Computed values

- InGaZnO$_{4}$ in a low-density amorphous state at 5.24 g/cm³, Zn atom (with a share of the trapped electrons; neighbours O at 1.92 and 1.95 Å; nearest metal In at 2.53 Å; 2.09 Å from the defect) at an O vacancy (charge 0; the missing O was bonded to 2 In and 1 Zn; nearest metals In at 1.8 Å, Zn at 2.1 Å, In at 2.5 Å, Ga at 3.1 Å and Ga at 3.6 Å): LAK ΔSCF on r²SCAN geometries (remark: not checked against measurements; a learned potential made the glass) core-level Zn 2p binding-energy shift (relative to its element's mean in the defect-free film) 0.60 eV